Computed values

| crystal | symmetry | system | functional | remark | log10 of the equilibrium pairing constant (the pairs' concentration over the product of the lone atoms', all per host atom, in dilute solution at 100 °C) | log10 of the equilibrium pairing constant (the pairs' concentration over the product of the lone atoms', all per host atom, in dilute solution at 400 °C) |
|---|---|---|---|---|---|---|
| Cu | Fm-3m | substitutional-interstitial Rh-C pair (Rh on the Cu site), supercell, N_sites = 108 | r2SCAN | not checked against measurements; only an order of magnitude, with no vibrational entropy | 7.7 | 4.6 |
| Al | Fm-3m | Cu_Al–Ti_Al defect pair, supercell, N_sites = 108 | PBEsol on rescaled r²SCAN geometries | not checked against measurements; takes r2SCAN's k-mesh correction, which is too large for this functional; may not be converged with the k-mesh; only an order of magnitude, with no vibrational entropy | 2.3 | 2.0 |